First-principles data

Formula & Symmetry & Case & Theory & Remark & Result \\
\hline
gaseous Cr(CO)4(PF3) & - & name: tetracarbonyl(trifluorophosphine)chromium & binary-encounter-Bethe (BEB) theory on G0W0 levels//ωB97X-D3(BJ) & not checked against measurements & total electron-impact ionization cross section at 70 eV 21.2 Å²; total electron-impact ionization cross section at 100 eV 22.0 Å²; total electron-impact ionization cross section at 200 eV 19.3 Å²; total electron-impact ionization cross section at 500 eV 12.4 Å²; total electron-impact ionization cross section at 1000 eV 7.77 Å² \\
tetragonal SrTiO3 & I4/mcm & Tc on Ti's site, charge 0, spin 3/2, about C1 symmetry, nucleus: O with 2 Ti at 1.90 to 2.01 Å and 2 Sr at 2.67 to 2.70 Å, 4.3 Å from the atom with the most spin, mean of 4 alike & r2SCAN on HSE06 geometries & some of the distortion may be the host's own & quadrupole coupling eQVzz/h of ¹⁷O -0.86 MHz; net spin on the atom (in its Voronoi cell) 0.005 electrons \\
interstitial H atom near the interface of a HfSiO₄ layer on Si(001) & - & HfSiO₄ on the lower Si(001) face, interface 2, 7.9 Å into the Si, bonded to 2 Si for q = +1, to 1 Si for q = -1 & HSE06 hybrid DFT & one site in one model; this method missed its lab check; includes rebonding & mass-weighted displacement ΔQ between the charge states (+1/-1) 5.2 amu^½ Å \\
beta-Ga₂O₃ & C2/m, No. 12 & Oᵢ-In_Ga associate, charge -1, spin 1/2, on the Ga site with 6 O at a mean 2.00 Å, about C1 symmetry, nucleus: O with 2 Ga at 2.02 to 2.10 Å, 2 O at 2.15 to 2.16 Å and 1 In at 2.29 Å, part of the defect and with the most spin & HSE06 hybrid DFT & this charge is never the stable one & principal ¹⁷O hyperfine value (smallest in size) 73.2 MHz; principal ¹⁷O hyperfine value (middle in size) 74.0 MHz; principal ¹⁷O hyperfine value (largest in size) -262 MHz; core-polarization part of the isotropic ¹⁷O hyperfine coupling 97.9 MHz \\
amorphous ZrO2 on amorphous SiO2 & - & O atom (bonded to 2 Si at 1.62 to 1.63 Å and 1 Zr at 2.73 Å; 3.8 Å from the defect's centre; 0.7 Å into the amorphous SiO2 from the interface) at interstitial H (charge -1; 0.4 Å into the amorphous SiO2 from the interface) in a stack & PBEsol ΔSCF on HSE06 geometries & atoms' shifts narrowly missed their lab check; one small model of the interface; includes a wider rearrangement of the stack & core-level O 1s binding-energy shift (relative to the same atom without the defect) -0.67 eV; initial-state part of the O 1s shift (relative to the same atom without the defect) -0.75 eV; final-state (screening) part of the O 1s shift (relative to the same atom without the defect) 0.08 eV \\
wurtzite GaN & P63mc & Sc on Ga's site next to interstitial F, charge 0, spin 1/2, about Cs symmetry, nucleus: F with 1 Sc at 1.94 Å and 1 N at 2.17 Å, part of the defect, 2.17 Å from the atom with the most spin & r2SCAN on HSE06 geometries & this charge is never the stable one; in a test radical the isotropic part was over 25% off the all-electron value & isotropic ¹⁹F hyperfine coupling a 330 MHz; axial ¹⁹F hyperfine coupling b (A∥ = a + 2b) 154 MHz \\
atomic H adsorbed on Si-terminated TaSi2(10-12) precovered with 9.2 Cl per nm² & - & 1.53 nm² cell & rev-vdW-DF2 & the surface itself rearranges; the layer has a lower arrangement that the search missed; may include a further rebuilding of the surface; the layer is metastable & shortest bond from adsorbate H to surface Si 1.61 Å; shortest bond from adsorbate H to surface Ta 1.87 Å \\
(0001)-oriented β-Si₃N₄ with 6.0 NH₂ and 6.0 NH surface species per nm² & - & band of the antisymmetric C-H stretch of CH3 bonded to C (2 modes per cell) at the reacting site after the step N-H* + Ru(EtCp)(dmpd) → N-Ru(EtCp)* + Hdmpd (dmpd = 2,4-dimethylpentadienyl), 1.5 nm² surface cell & rev-vdW-DF2 & not checked against measurements; the product may have lower forms & infrared intensity (per cell, field normal to the surface) 7.0 km/mol \\
hydroxylated monoclinic HfO₂ (001) facet with 7.6 μ-OH groups per nm² & - & Mo atom (in MoO2; bonded to 2 O, and to 3 O of the surface) of the adsorbed product of the step O-H* + O-MoO2Cl* → (O)2MoO2* + HCl (earlier: MoO2Cl2 binds at O-H and loses Cl as HCl), at a coverage of 0.95/nm² & r2SCAN ΔSCF on r2SCAN+rVV10 geometries & not checked against measurements; the product may have lower forms; less sure for a transition metal in a compound & initial-state part of the Mo 3d5/2 shift (relative to Mo bonded to 2 O and 2 Cl in gaseous MoO2Cl2) -0.52 eV \\
transition state of the gas-phase ligand exchange Co(tmeda)Cl2 + SiH2Cl2 → CoH(tmeda)Cl + SiHCl3 & - & quartet path; tmeda: tetramethylethylenediamine & ωB97X-D3(BJ) & - & Co-Cl distance (breaking bond) 2.56 Å; Co-Cl Mayer bond order (breaking bond) 0.30; Si-H distance (breaking bond) 1.60 Å; Si-H Mayer bond order (breaking bond) 0.58; Co-H distance (forming bond) 1.72 Å; Co-H Mayer bond order (forming bond) 0.38 \\
amorphous In-Ga-O with In:Ga = 2:1 & - & O atom (bonded to 2 In and 2 Ga; 3.18 Å from the defect) at interstitial H (charge +1; as a hydroxyl; nearest metals Ga at 2.4 Å, Ga at 2.4 Å, Ga at 2.4 Å, In at 2.8 Å and In at 2.9 Å) & HSE06 on r2SCAN geometries & such values missed their lab check; a learned potential made the glass & quadrupole coupling C_Q of ¹⁷O 1.54 MHz \\
4H-SiC & - & Hᵢ-Cl_C associate, C(h) site, total magnetization 1 μ_B (q = +1) and 0 μ_B (q = 0), metastable structure at q = +1 & DD-r2SCAN & such barriers missed their lab check, and real ones can be far lower & classical capture barrier from the configuration-coordinate curves (electron capture at charge +1) 0.25 eV; Marcus capture barrier (electron capture at charge +1) 0.06 eV \\
fcc Cu Σ5(001) twist GB with B solute & - & interstitial, 3.13 solute atoms/nm² & LAK + Landauer transport & the same calculation in r2SCAN missed its lab check on pure metals' clean boundaries; the solute changed the boundary's structure; may not be converged & specific resistance added to the clean boundary's 0.161 fΩ m²; specific resistance 0.318 fΩ m²; mean electron reflection probability 26.0 %; Landauer conductance per area 0.8172 ×10¹⁵ S/m² \\
amorphous In-Ga-Zn oxide (In:Ga:Zn = 2:1:3) & - & Zn atom (bonded to 4 O; 2.87 Å from the defect) at an O vacancy holding two H (charge +2; as one H on metal and a hydroxyl; the missing O was bonded to 3 In and 1 Zn; nearest metals In at 2.0 Å, Zn at 2.3 Å, In at 2.4 Å, In at 2.8 Å and Zn at 2.8 Å) & HSE06 on r2SCAN geometries & such values missed their lab check; a learned potential made the glass; the sign means little, as η is near 1 & quadrupole coupling C_Q of ⁶⁷Zn -23.0 MHz \\
In₂O₃ in the amorphous phase & - & 12 non-hydroxyl O atoms (those within 4 Å of the defect) at interstitial H (charge -1; as a hydroxyl; nearest metals In at 2.6 Å, In at 2.7 Å, In at 2.7 Å, In at 2.9 Å and In at 3.5 Å) & r2SCAN meta-GGA & not checked against measurements; a learned potential made the glass; it may ionize in a larger cell; metals trap two of the electrons, and in HSE06 such forms are almost never as stable as charge +1; includes a lasting rearrangement of the glass; without the cell's charged background, about 0.2 eV higher per unit of positive charge & mean initial-state O 1s binding-energy shift (relative to the same atoms without the defect) -0.14 eV \\
α-cristobalite SiO₂(101), single-silanol coverage 4.9 OH/nm² & - & one impact of a neutral 25 eV Ar atom, incident along the normal, aimed at a point 0.1 Å from the highest Si atom, on a line that passes 0.87 Å from O at the top and 1.68 Å from H 0.1 Å above the top, slab at 0 K, depths below the host's highest atom, negative above it & r2SCAN molecular dynamics & the total energy wasn't well conserved; one trajectory, not a mean & gain in potential energy (at 297.5 fs) 5.35 eV \\
orthorhombic (Pca2_1) HfO₂(111) ferroelectric capacitor with Ru(0001) electrodes at zero bias & - & 6 cation planes thick, hcp Ru strained to fit the film, abrupt single-domain model, polarization counted from cubic fluorite, with 1/2 O removed and 1/2 F added for each outermost cation at its top interface, polarized toward the top interface & LDA on r2SCAN+rVV10 geometries & not checked against measurements; includes any change in the interface's reconstruction & energy change from the stoichiometric interface (relative to O2 and F2 at 0 K, uncorrected) -0.04 eV per O replaced \\
wurtzite AlN & P63mc & Ca on Al's site next to Ti on Al's site, charge 0 & r2SCAN meta-GGA & such values missed their lab check & initial-state N 1s binding-energy shift from the perfect crystal (one atom 4.3 Å from the defect's centre) 0.41 eV \\
interstitial H in a non-crystalline In-Si-Zn mixed oxide (In:Si:Zn = 3:1:2 by moles of metal) & - & charge q = -1, H threefold coordinated to In at 1.73, 2.28 and 2.39 Å, with its closest O 2.27 Å away & r2SCAN meta-GGA & a learned potential made the glass; this method's wavenumbers just missed their lab check & highest harmonic wavenumber of H 1798 cm-1; Bader charge of H -0.38 e \\
Si(OSiH₃)₂(OH)–OH + H2O (aqueous Si–O cleavage assisted by H₃PO₄, SiO₂ cluster model) & - & 3 extra explicit H2O, [etchant] = 1 M, associative pathway & ωB97M-V/C-PCM//B3LYP-D4 & this method missed its lab check & Gibbs energy barrier at 25 °C (largest rise from the reactants or any minimum reached first) 81.3 kJ/mol; log10 of the Eyring rate per bond in s⁻¹ (25 °C, 1 mol/L of etchant) -1.4 \\
dissociation of adsorbed BH into adsorbed B and H on Ir(211) with 14.6 preadsorbed F atoms per nm² & - & supercell area of 1.09 nm² & harmonic transition-state theory on RPBE//rev-vdW-DF2 & the layer rearranges into a higher form than its reference, and a lower one may exist; the layer has a lower arrangement that the search missed; the layer rearranges into a lower form than its reference & log10 of the forward rate constant in s⁻¹ (200 °C) 8.2; log10 of the forward rate constant in s⁻¹ (300 °C) 9.1; log10 of the forward rate constant in s⁻¹ (400 °C) 9.7 \\
B diffusion along the coincidence interface of Cu(111) with Ta-terminated WC-type TaN(0001) & - & matched at 4:3 surface cells, rotated by 30°, TaN strained by -0.6% and -0.6% & RPBE & the same calculation in r2SCAN missed its lab check; an idealized interface & segregation energy from its most stable site in bulk Cu (negative if bound) -1.43 eV \\
WBr₅ on Si-terminated tetragonal WSi₂(112) with 5.6 preadsorbed I atoms per nm² & - & supercell area of 1.24 nm² & r2SCAN+rVV10//rev-vdW-DF2 & the same calculation in rev-vdW-DF2 missed its lab check on clean surfaces; the surface itself rearranges; the layer has a lower arrangement that the search missed; may include a further rebuilding of the surface & adsorption energy (negative if bound) -0.64 eV \\
diamond(111):H at one monolayer, one H bonded to each outermost C atom & - & etch step F2(g) → 2 F (near the surface, with no covalent bond to it), with none of the surface's bonds parted, where those two aren't free atoms, but lie 2.0 Å apart as the molecule's anion (the first reaction of F2 near the C-C back bond of (*C)3CH), cell area 0.88 nm² & r2SCAN+rVV10 & a state is metallic, and so sensitive to the k-mesh; the gas has taken charge in one state, which semilocal DFT tends to put too low & zero-point correction to the reaction energy (from the separated reactants to the product) -0.01 eV \\